First-principles data

When the (10-10) surface of BaAg2O2 [P-3m1] is calculated with r²SCAN (remark: perhaps lowered by a distortion), the specific surface energy is 0.27 J m-2.
We ran r²SCAN on Zr$_{21}$S$_{8}$(100) surface [I4/m] and found that its specific surface energy is 1.56 J m-2.